First-principles data

1. HfNiPd (space group I4mm): r2SCAN meta-GGA shear modulus 36.6 GPa, Young's modulus E 102 GPa, Poisson ratio (ν) 0.40, ρ$_{calc}$ 12.4 g/cm³, bulk modulus B 170 GPa, universal elastic anisotropy (A$_{U}$) 12